compound	space group	system	method	remark	result	observed
In4TeSeS2	Pm	ultrathin sheet, 2 monolayers	rev-vdW-DF2	doubtful	IP 5.6 eV	-
MoSiC2 (11-20) surface	P63mc	thickness t = 4.7 Å	PBE	-	near-Fermi-level density of states (DOS, window half-width ≈ 0.2 eV) 0.395 states/eV per atom	-
ordered Mg0.2Zn0.8O	R-3m	neutral V_Mg, calculated in a cell of 40 atoms	PBE	doubtful	net spin magnetic moment per cell 1.96 μ_B	-
Nb3TaCN3	Pmm2	-	LDA	doubtful: it includes the strain energy of another functional's geometry	ΔHf -1.4 eV/atom	-
HAl5O8	P63mc	Ge_Al (site 1 of 3), 1 in every 10 substituted	r2SCAN	-	unit-cell edge length a 5.630 Å; length of lattice vector c 8.879 Å; mean distance between the dopant and its 6 nearest neighbours 2.053 Å; relative change in volume per atom 3.477 %	-
BiSbSe2Te	R3m	ultrathin sheet, 2 monolayers	HSE06	doubtful: the run may have ended in a false, metastable or unconverged electronic or spin state	E_vac − E_CBM 4.6 eV	-
HfNbCN	R3m	neutral C vacancy, 28-atom cell	LDA	-	near-Fermi-level density of states (DOS, window half-width ≈ 0.4 eV) 0.367 states/eV per atom	-
La2BaCl8 (100) surface	C2/m	thickness t = 4.2 Å	PBE+D3(BJ)	-	IP 7.0 eV	-
InS	P63/mmc	ultrathin sheet, 4 monolayers	PBE0@PBE	-	calculated smallest direct gap 2.369 eV	bulk InS (β, orthorhombic): smallest direct gap 2.58 eV
In2CuAgTe4	I-4	-	PBE	-	unit-cell edge length a 6.449 Å; length of lattice vector c 12.69 Å	-
HfS3	P21/m	ultrathin sheet, layer number N = 1	optB86b-vdW	-	IP 6.0 eV	-
ordered Sc0.8In0.2N (010) surface	Immm	thickness t = 6.8 Å	rev-vdW-DF2	-	E_vac − E_CBM 3.4 eV	-